Calculations on the reaction O-H* + HfCp(NMe2)3 → O-Hf(C5H5)(NMe2)2* + HNMe2 (HfCp(NMe2)3 = (cyclopentadienyl)tris(dimethylamido)hafnium) at a full inhibitor layer of HCOOH (bound by HCOOH + OH* → CHO2* + H2O; 4.1 per nm²), less one molecule per cell, on amorphous SiO2 with 4.1 OH per nm² (1.45 nm² cell, gas at 10 Pa) with transition-state theory on optB88-vdW//r²SCAN+rVV10 (remark: not checked against measurements; from a constrained structure, not a true saddle; one patch of a glass that a learned potential made; other bonds change too; the slab has a lower form; with estimated vibrations) yield a log10 of the net rate per site in s⁻¹, ignoring competing reactions (150 °C) of 4.1, a log10 of the net rate per site in s⁻¹, ignoring competing reactions (250 °C) of 4.1 and a log10 of the net rate per site in s⁻¹, ignoring competing reactions (350 °C) of 4.0.